First-principles data

At the r²SCAN ΔSCF level, an O atom (of a hydroxyl; neighbours Zn at 2.04 Å (which has 4 O), Zn at 2.18 Å (5 O), In at 2.24 Å (5 O); H at 0.968 Å; 0.97 Å from the defect) at interstitial H (charge -1; as a hydroxyl; nearest metals Zn at 2.5 Å, In at 2.7 Å, Zn at 2.7 Å, Ga at 3.0 Å and Zn at 3.2 Å) in low-density amorphous InGaZnO<sub>4</sub> (5.24 g/cm³) (remark: a learned potential made the glass; metals trap two of the electrons, and in HSE06 such forms are almost never as stable as charge +1; includes a lasting rearrangement of the glass; without the cell's charged background, about 0.2 eV higher per unit of positive charge) shows a core-level O 1s binding-energy shift (relative to its element's mean in the defect-free film) of 1.29 eV.